DFT results

Calculations on AlHI on the Al/Co-terminated (110) surface of CoAl with rev-vdW-DF2 (remark: some starts fell apart, so it may be short-lived) yield a shortest bond from adsorbate Al to surface Co of 2.31 Å, a shortest bond from adsorbate Al to surface Al of 2.78 Å, a shortest bond from adsorbate H to surface Co of 1.53 Å, a Al-H bond length within the adsorbate of 2.00 Å and a Al-I bond length within the adsorbate of 2.48 Å.
With vdW-DF2, we obtain for Al(NMe2)3 adsorbed on bare Co(0001) (adsorbed without dissociation, 0.68/nm²) a shortest bond from adsorbate Al to surface Co of 2.67 Å.